* intermetallic MgYAuCd in #216: PET-OMat-S (machine-learned potential) E_form -0.6 eV/atom
* gadolinium scandium oxide in #156: SevenNet-l3i5 (machine-learned potential) E_form -3.4 eV/atom
* Pt3Zn3GaSn in Amm2: PBE E_form -0.3 eV/atom
* HfGeO4 in I41/a: TPSS (remark: doubtful: it includes the strain energy of another functional's geometry) E_form -2.6 eV/atom
* molybdenum tin sulfide (MoSnS4) in #115: SCAN (remark: doubtful: it includes the strain energy of another functional's geometry) E_form -0.1 eV/atom
* intermetallic ScCd4 in #87: PET-MAD-S 1.6 (machine-learned potential) E_form -0.1 eV/atom
* wurtzite cadmium monoxide: r2SCAN E_form -1.2 eV/atom [observed: CdO (monteponite, Fm-3m): formation enthalpy = -61.7 kcal/mol (298 K)]
* Ta6Ni16Si7 G phase: PBE E_form -0.6 eV/atom
* zinc bismuth manganese oxide (ZnBi2MnO6) in #146: PBE+U E_form -1.7 eV/atom
* SnMoS2Se2 in P3m1: PBE (remark: doubtful: it includes the strain energy of another functional's geometry) E_form -0.3 eV/atom
* Ge2InSb3Se8 in #21: rev-vdW-DF2 (remark: doubtful: it includes the strain energy of another functional's geometry) E_form -0.2 eV/atom
* GeTe3S in #8: optB88-vdW (remark: doubtful: it includes the strain energy of another functional's geometry) E_form 0.0 eV/atom